Computed values

crystal & symmetry & case & method & Sn isomer shift relative to CaSnO$_3$ or SnO$_2$ [mm/s] & Mössbauer quadrupole splitting of tin [mm/s] & EFG V$_{zz}$ (Sn) [×10²¹ V/m²] & η of the EFG at Sn \\
\hline
Rh$_2$SnSb (rhodium tin antimonide) & No. 26 & recoil-free γ-ray resonance absorption by tin-119 & r2SCAN & 1.74 & -0.90 & 9.97 & 0.76 \\